First-principles data

Within RPBE ΔSCF on r2SCAN+rVV10 geometries, a surface Ru atom (bonded to 6 Al and 4 Ru, and to Cl and Hf of the adsorbate; 0.2 Å above the adsorbate-free surface's top heavy atom) beside reacted HfCl4 (split into Cl3Hf (on Al and Ru) and Cl (on Al and Ru)) on pristine RuAl(110) (coverage 1.00 per nm²) (remark: its lab check passed, but had no case like this; other products may be lower) is found to have a core-level Ru 3d5/2 binding-energy shift (relative to the substrate's own line) of 0.14 eV.